Relaxed structures from a DFT study of the etch step (*N)Si(OH)3 + H2O(g) → *NH + Si(OH)4(g) (H2O breaking the last Si-N back bond; once the site has reacted with 2 H2O; the site also has a dative bond to *NH2) on β-Si3N4(10-10) with 4.5 NH2 and 4.5 NH per nm²

They can include metastable forms, forms that only their symmetry keeps from distorting, and reference structures, such as a clean host or a free molecule. Many lattices were held, and may come from another functional. Learned potentials proposed many of the starting structures, and made any amorphous part.

A slab (35 H, 53 N, 4 O and 36 Si atoms), relaxed in r2SCAN+rVV10 with the first 48 atoms held:
128
Lattice="11.5584 0 0 -1.5723 11.451 0 0 0 25" pbc="T T F"
H 10.957 0.417 6
H 8.768 2.325 6
H 6.58 4.234 6
H 4.391 6.142 6
H 2.203 8.051 6
H 0.014 9.96 6
H 4.838 0.961 7.159
H 2.649 2.869 7.159
H 0.461 4.778 7.159
H 9.831 6.686 7.159
H 7.642 8.595 7.159
H 5.454 10.504 7.159
Si 10.872 0.317 7.477
Si 8.683 2.225 7.477
Si 6.495 4.134 7.477
Si 4.306 6.042 7.477
Si 2.118 7.951 7.477
Si -0.071 9.859 7.477
N 5.232 0.477 7.955
N 9.247 0.663 7.975
N 3.044 2.386 7.955
N 7.058 2.571 7.975
N 0.855 4.294 7.955
N 4.87 4.48 7.975
N 10.225 6.203 7.955
N 2.681 6.388 7.975
N 8.037 8.111 7.955
N 0.493 8.297 7.975
N 5.848 10.02 7.955
N 9.863 10.205 7.975
N 0.355 1.511 8.179
N 9.725 3.42 8.179
N 7.536 5.328 8.179
N 5.348 7.237 8.179
N 3.159 9.145 8.179
N 0.971 11.054 8.179
Si 1.998 1.187 8.629
Si -0.191 3.095 8.629
Si 9.18 5.003 8.629
Si 6.991 6.912 8.629
Si 4.803 8.82 8.629
Si 2.614 10.729 8.629
Si 6.138 1.516 8.997
Si 3.95 3.425 8.997
Si 1.761 5.333 8.997
Si -0.427 7.242 8.997
Si 8.943 9.15 8.997
Si 6.754 11.059 8.997
N 7.266 0.61 9.941
N 5.078 2.521 9.922
N 2.867 4.409 9.942
N 0.69 6.321 9.949
N 10.043 8.224 9.939
N 7.867 10.147 9.944
N 2.133 1.29 10.354
N -0.091 3.154 10.367
N 9.276 5.065 10.374
N 7.086 6.974 10.374
N 4.937 8.902 10.359
N 2.753 10.836 10.359
Si 3.239 0.361 11.339
Si 1.056 2.251 11.317
Si 10.412 4.156 11.321
Si 8.199 6.054 11.331
Si 6.02 7.967 11.338
Si 3.892 9.927 11.293
Si 5.215 2.653 11.632
Si 7.404 0.757 11.66
Si 2.997 4.538 11.662
Si 0.812 6.446 11.684
Si 10.151 8.323 11.665
Si 7.983 10.266 11.664
H 0.802 8.787 12.049
N 6.849 2.332 12.111
N 4.639 4.209 12.092
N 9.623 9.922 12.117
N 9.023 0.397 12.169
N 2.453 6.108 12.166
N 0.193 7.973 12.175
N 4.231 1.422 12.316
N 1.962 3.327 12.289
N -0.247 5.242 12.307
N 9.1 7.137 12.326
N 6.945 9.056 12.31
N 4.79 11.009 12.296
N 0.158 1.215 12.408
N 9.538 3.141 12.438
N 7.318 5.047 12.444
N 5.137 6.946 12.447
N 3.121 8.889 12.406
N 0.813 10.879 12.452
Si -0.799 11.074 12.719
H 4.836 0.81 12.869
Si 10.094 1.554 12.871
Si 7.89 3.467 12.88
Si 5.656 5.355 12.878
Si 3.477 7.307 12.882
H 2.429 9.364 12.98
H 9.538 6.645 13.098
H 7.339 8.582 13.115
H 5.163 10.529 13.106
H 0.061 4.832 13.18
H 2.082 3.086 13.269
H 3.733 2.247 13.893
H 1.453 11.146 13.861
N 5.329 5.076 14.532
N 10.144 1.283 14.601
N 7.804 3.131 14.576
N 3.048 7.34 14.58
H 9.986 9.815 14.552
N -0.997 10.658 14.561
O 3.522 2.614 14.788
H 4.767 4.279 14.82
O 1.655 11.176 14.896
H 9.912 11.392 14.928
H 9.219 1.358 15.017
H 6.864 3.195 14.95
H 3.069 6.424 15.017
H 10.717 1.986 15.063
H 3.654 7.943 15.129
H 1.416 8.25 15.118
H 8.407 3.708 15.153
H 3.418 1.796 15.295
H 5.796 5.54 15.295
O 0.679 8.71 15.592
Si 0.48 10.308 15.559
O 0.066 10.838 17.043
H 0.278 10.257 17.776

A slab (31 H, 53 N and 35 Si atoms), relaxed in r2SCAN+rVV10 with the first 48 atoms held:
119
Lattice="11.5584 0 0 -1.5723 11.451 0 0 0 25" pbc="T T F"
H 10.957 0.417 6
H 8.768 2.325 6
H 6.58 4.234 6
H 4.391 6.142 6
H 2.203 8.051 6
H 0.014 9.96 6
H 4.838 0.961 7.159
H 2.649 2.869 7.159
H 0.461 4.778 7.159
H 9.831 6.686 7.159
H 7.642 8.595 7.159
H 5.454 10.504 7.159
Si 10.872 0.317 7.477
Si 8.683 2.225 7.477
Si 6.495 4.134 7.477
Si 4.306 6.042 7.477
Si 2.118 7.951 7.477
Si -0.071 9.859 7.477
N 5.232 0.477 7.955
N 9.247 0.663 7.975
N 3.044 2.386 7.955
N 7.058 2.571 7.975
N 0.855 4.294 7.955
N 4.87 4.48 7.975
N 10.225 6.203 7.955
N 2.681 6.388 7.975
N 8.037 8.111 7.955
N 0.493 8.297 7.975
N 5.848 10.02 7.955
N 9.863 10.205 7.975
N 0.355 1.511 8.179
N 9.725 3.42 8.179
N 7.536 5.328 8.179
N 5.348 7.237 8.179
N 3.159 9.145 8.179
N 0.971 11.054 8.179
Si 1.998 1.187 8.629
Si -0.191 3.095 8.629
Si 9.18 5.003 8.629
Si 6.991 6.912 8.629
Si 4.803 8.82 8.629
Si 2.614 10.729 8.629
Si 6.138 1.516 8.997
Si 3.95 3.425 8.997
Si 1.761 5.333 8.997
Si -0.427 7.242 8.997
Si 8.943 9.15 8.997
Si 6.754 11.059 8.997
N 7.255 0.606 9.939
N 5.065 2.513 9.938
N 2.872 4.411 9.941
N 0.69 6.324 9.942
N 10.05 8.231 9.942
N 7.865 10.143 9.942
N 2.112 1.254 10.361
N -0.07 3.165 10.365
N 9.3 5.081 10.364
N 7.105 6.987 10.365
N 4.934 8.902 10.358
N 2.744 10.817 10.362
Si 3.265 0.383 11.31
Si 1.041 2.238 11.327
Si 10.418 4.158 11.315
Si 8.225 6.069 11.316
Si 6.037 7.977 11.325
Si 3.896 9.922 11.305
Si 7.388 0.755 11.66
Si 5.209 2.657 11.657
Si 2.999 4.531 11.664
Si 0.805 6.443 11.672
Si 10.16 8.354 11.674
Si 7.996 10.277 11.665
H 0.843 8.758 12.017
N 9.012 0.403 12.137
N 6.841 2.332 12.121
N 4.635 4.217 12.14
N 2.445 6.106 12.133
N 9.64 9.949 12.117
N 0.206 7.977 12.179
N 4.196 1.439 12.297
N 1.963 3.316 12.307
N -0.234 5.231 12.313
N 9.119 7.147 12.316
N 6.951 9.063 12.307
N 4.779 11.005 12.309
N 0.139 1.222 12.408
N 9.533 3.132 12.398
N 7.342 5.04 12.396
N 5.15 6.933 12.4
N 3.135 8.86 12.419
N 0.789 10.904 12.456
Si 10.076 1.552 12.868
Si 7.906 3.468 12.864
Si 5.71 5.365 12.861
Si 3.509 7.259 12.851
Si -0.868 11.103 12.884
H 4.592 0.995 13.117
H 2.337 2.86 13.132
H 0.172 4.744 13.105
H 9.522 6.678 13.119
H 7.333 8.604 13.127
H 2.531 9.306 13.095
H 5.218 10.495 13.068
H 1.281 10.874 13.346
N 10.041 1.261 14.57
N 7.83 3.19 14.568
N 5.629 5.121 14.574
N 3.278 7.039 14.553
N -0.805 10.91 14.6
H 4.721 5.389 14.945
H 2.336 6.827 14.852
H -0.459 10.003 14.895
H 9.136 1.465 14.984
H 6.922 3.441 14.953
H 10.756 1.755 15.093
H 8.546 3.674 15.1
H 6.335 5.642 15.085
H 9.866 11.092 15.058
H 3.709 7.691 15.196
